First-principles data

At the PBE+D3(BJ) level, HfSSe in P3m1 ((0001) plane strained biaxially by +1%) (remark: without LO-TO splitting) shows a top zone-centre optical mode of 299 1/cm.
According to DFT (PBEsol), B3P2As in I-4m2 (+1% uniaxial deformation along [100]) (remark: without LO-TO splitting) has a top zone-centre optical mode of 777 1/cm.
At the rev-vdW-DF2 level, germanium carbide (GeC) in P6_3/mmc (at a pressure of 0.5 GPa) (remark: without LO-TO splitting) shows a top zone-centre optical mode of 845 1/cm.
At the DFT (PBEsol) level, Au3In in Fm-3m (remark: without LO-TO splitting) shows a top zone-centre optical mode of 125 1/cm.